Formula; Functional; Interfacial distance [angstrom]
Bi(0001) on CaSnO3(001) (orthorhombic perovskite structure); r2SCAN+rVV10; 2.36
lithium(110) deposited on Sr-terminated strontium zirconate (101) (orthorhombic perovskite type); r2SCAN+rVV10; 2.59
platinum(001) deposited on lanthanum oxyorthosilicate (−101) (X1 oxyorthosilicate type); r2SCAN+rVV10; 1.88
Sr(001) on LaOCl(001) (matlockite structure); r2SCAN+rVV10; 2.80
Cu(001) on YVO4(100) (zircon structure); r2SCAN+rVV10; 1.81
gold(001) deposited on gallium oxide (0001) (corundum structure); r2SCAN+rVV10; 2.13
iridium(111) deposited on indium oxide (110) (bixbyite structure); r2SCAN+rVV10; 1.77
palladium(001) deposited on magnesium oxide (001) (rock salt type); r2SCAN+rVV10; 2.47
tin(100) deposited on YLF(112) (scheelite type); r2SCAN+rVV10; 2.64
CuPd(110) on TaN(110) (rock salt structure); r2SCAN+rVV10; 2.01
cobalt(0001) deposited on lead fluoride (110) (fluorite type); r2SCAN+rVV10; 2.12
indium(101) deposited on sodium chloride (001) (rock salt type); r2SCAN+rVV10; 3.61